First-principles data

With PET-MAD-S 1.6 (machine-learned potential), we obtain for TiWAl6 in C2/m, monoclinic a formation energy per atom of -0.34 eV per atom.